{"compound": "Al3Ge2O14SbSr3 (01-11) surface", "space_group": "P321", "system": "outermost layer O, subsurface Sr and, on the other side, outermost layer O, subsurface Al", "method": "r²SCAN", "mean surface excess energy per unit area [J/m²]": 1.54, "tensile surface stress averaged over both faces and all in-plane directions [N/m]": 0.6}
{"compound": "Nd2Zn6Ge3", "space_group": "P-62m", "system": "(11-21) surface, ending in half a plane of Zn over Ge and, on the other side, ending in half a plane of Zn over 4 Zn", "method": "r²SCAN", "mean surface excess energy per unit area [J/m²]": 1.09, "tensile surface stress averaged over both faces and all in-plane directions [N/m]": 1.2}
{"compound": "BaLaZn2Ge2", "space_group": "P-3m1", "system": "(0001) surface, ending in ZnGe over La and, on the other side, ending in Ba over ZnGe", "method": "r²SCAN", "mean surface excess energy per unit area [J/m²]": 0.87, "tensile surface stress averaged over both faces and all in-plane directions [N/m]": -0.2}
{"compound": "Ti5Mn4Fe", "space_group": "P4/mmm", "system": "(100) surface, ending in 5 Ti over Mn4Fe and, on the other side, ending in Mn4Fe over 5 Ti", "method": "r²SCAN", "mean surface excess energy per unit area [J/m²]": 1.85, "tensile surface stress averaged over both faces and all in-plane directions [N/m]": 2.2}
{"compound": "Al5Ba5Sn (0001) surface", "space_group": "P-6m2", "system": "outermost layer BaSn, subsurface Ba and, on the other side, outermost layer Ba, subsurface BaAl", "method": "r²SCAN", "mean surface excess energy per unit area [J/m²]": 0.50, "tensile surface stress averaged over both faces and all in-plane directions [N/m]": 0.4}
{"compound": "Al2CoFe (101) surface", "space_group": "I4/mmm", "system": "outermost layer Fe, subsurface Al and, on the other side, outermost layer Al, subsurface Co", "method": "r²SCAN", "mean surface excess energy per unit area [J/m²]": 2.62, "tensile surface stress averaged over both faces and all in-plane directions [N/m]": 1.3}
{"compound": "CdCu2SSnTe3 (010) surface", "space_group": "Cm", "system": "outermost layer Cu, subsurface 2 Te and, on the other side, outermost layer CdSnTeS, subsurface Cu", "method": "r2SCAN+rVV10", "mean surface excess energy per unit area [J/m²]": 0.51, "tensile surface stress averaged over both faces and all in-plane directions [N/m]": 0.8}
{"compound": "La6Co13Sn", "space_group": "I4/mcm", "system": "(001) surface, ending in Sn over 2 La and, on the other side, ending in 2 La over La", "method": "r²SCAN", "mean surface excess energy per unit area [J/m²]": 0.97, "tensile surface stress averaged over both faces and all in-plane directions [N/m]": -0.4}
{"compound": "La4O12Ti3 (01-12) surface", "space_group": "R-3", "system": "outermost layer O, subsurface Ti and, on the other side, outermost layer TiO, subsurface O", "method": "r²SCAN", "mean surface excess energy per unit area [J/m²]": 1.18, "ESS − EV (filled surface states) [eV]": 0.12, "tensile surface stress averaged over both faces and all in-plane directions [N/m]": 0.3}
{"compound": "Al4AuCa2Pd (100) surface", "space_group": "Amm2", "system": "outermost layer CaAu, subsurface Al and, on the other side, outermost layer Al, subsurface Al and CaPd", "method": "r²SCAN", "mean surface excess energy per unit area [J/m²]": 1.34, "tensile surface stress averaged over both faces and all in-plane directions [N/m]": 0.4}
{"compound": "In8Pb7Sr21 (111) surface", "space_group": "Fm-3m", "system": "outermost layer Sr, subsurface In and, on the other side, outermost layer In, subsurface 3 Sr", "method": "r²SCAN", "mean surface excess energy per unit area [J/m²]": 0.54, "tensile surface stress averaged over both faces and all in-plane directions [N/m]": 0.7}
{"compound": "AuScSi (0001) surface", "space_group": "P-6m2", "system": "outermost layer Au, subsurface Si and, on the other side, outermost layer Sc, subsurface Au", "method": "r²SCAN", "mean surface excess energy per unit area [J/m²]": 1.40, "tensile surface stress averaged over both faces and all in-plane directions [N/m]": -0.7}
{"compound": "GaMgMoO4 (001) surface", "space_group": "Imma", "system": "outermost layer Mg2O4, subsurface Ga and, on the other side, outermost layer Ga, subsurface Mo2O4", "method": "r2SCAN+U", "mean surface excess energy per unit area [J/m²]": 1.75, "ESS − EV (filled surface states) [eV]": 0.46, "bulk CBM minus lowest unoccupied surface-state energy [eV]": 0.66, "tensile surface stress averaged over both faces and all in-plane directions [N/m]": 0.0}
{"compound": "Ta3MnRu4", "space_group": "Pmmm", "system": "(011) surface, ending in MnRu over TaRu and, on the other side, ending in TaRu over TaRu and TaRu", "method": "r²SCAN", "mean surface excess energy per unit area [J/m²]": 2.72, "tensile surface stress averaged over both faces and all in-plane directions [N/m]": 2.4}
{"compound": "AgCuHgSnSe4", "space_group": "I-4", "system": "(110) surface, ending in CuSnSe2 over Se and, on the other side, ending in Se over AgHg", "method": "r2SCAN+rVV10", "mean surface excess energy per unit area [J/m²]": 0.49, "tensile surface stress averaged over both faces and all in-plane directions [N/m]": 0.4}
{"compound": "C5HfTi5 (001) surface", "space_group": "C2/m", "system": "outermost layer Ti, subsurface TiC and, on the other side, outermost layer TiC, subsurface C", "method": "r²SCAN", "mean surface excess energy per unit area [J/m²]": 2.60, "tensile surface stress averaged over both faces and all in-plane directions [N/m]": 0.5}
{"compound": "Mn2NiP2V (001) surface", "space_group": "Pmc21", "system": "outermost layer a half layer of V, subsurface Mn", "method": "r²SCAN", "mean surface excess energy per unit area [J/m²]": 1.82, "tensile surface stress averaged over both faces and all in-plane directions [N/m]": -0.3}
{"compound": "TiFeIrIn", "space_group": "F-43m", "system": "(111) surface, ending in Fe over In and, on the other side, ending in Ti over Ir", "method": "r²SCAN", "mean surface excess energy per unit area [J/m²]": 1.79, "tensile surface stress averaged over both faces and all in-plane directions [N/m]": -0.8}
{"compound": "Ce3Ni2Sn7 (001) surface", "space_group": "Cmmm", "system": "outermost layer Ce2Sn3, subsurface CeNi2Sn4 and, on the other side, outermost layer CeNi2Sn4, subsurface Ce2Sn3", "method": "r²SCAN", "mean surface excess energy per unit area [J/m²]": 0.99, "tensile surface stress averaged over both faces and all in-plane directions [N/m]": 1.4}
{"compound": "AgSeTe2 (112) surface", "space_group": "I4mm", "system": "outermost layer TeSe, subsurface AgTe and, on the other side, outermost layer AgTe, subsurface TeSe", "method": "r2SCAN+rVV10", "mean surface excess energy per unit area [J/m²]": 0.41, "tensile surface stress averaged over both faces and all in-plane directions [N/m]": 0.4}
{"compound": "GaSe8Ti2V2 (011) surface", "space_group": "Imm2", "system": "outermost layer Ga, subsurface Se and, on the other side, outermost layer Ti, subsurface 3 Se", "method": "r²SCAN", "mean surface excess energy per unit area [J/m²]": 0.62, "tensile surface stress averaged over both faces and all in-plane directions [N/m]": -0.1}
{"compound": "Cu3In3SiSe8", "space_group": "P-4", "system": "(102) surface, ending in In2Se3 over Cu and, on the other side, ending in InSe2 over CuSiSe", "method": "r2SCAN+rVV10", "mean surface excess energy per unit area [J/m²]": 0.66, "tensile surface stress averaged over both faces and all in-plane directions [N/m]": 0.3}
{"compound": "CeAu4Cd2", "space_group": "I4/mmm", "system": "(110) surface, ending in CeAu2 over Au and, on the other side, ending in Au over 2 Cd", "method": "r²SCAN", "mean surface excess energy per unit area [J/m²]": 0.89, "tensile surface stress averaged over both faces and all in-plane directions [N/m]": 1.6}
{"compound": "Cd3HgSe4 (100) surface", "space_group": "P-43m", "system": "outermost layer Hg (out of HgCd), subsurface 2 Se and, on the other side, outermost layer Cd (out of HgCd), subsurface 2 Se", "method": "r2SCAN+rVV10", "mean surface excess energy per unit area [J/m²]": 0.42, "tensile surface stress averaged over both faces and all in-plane directions [N/m]": 0.2}